Calculated properties

HSE06-D3(BJ)//r²SCAN+rVV10 gives the reaction O-H* + BCl3 → O-BCl2* + HCl (first ligand exchange) on amorphous SiO2 with 4.1 OH per nm² (1.45 nm² cell) (remark: r2SCAN+rVV10 missed its lab check on barriers; one patch of a glass that a learned potential made) an E_a from the adsorbed state of 0.38 eV, an apparent barrier referenced to separated reactants of -0.50 eV, an activation energy of the reverse reaction starting from an intermediate of 0.34 eV and an effective energy barrier including the desorption step (largest climb from any state to any later state) of 0.40 eV.